Calculated properties

LuCuO2 [R-3m], -2.4% uniaxial strain along [1-100] by HSE06 → average transverse strain 0.565 %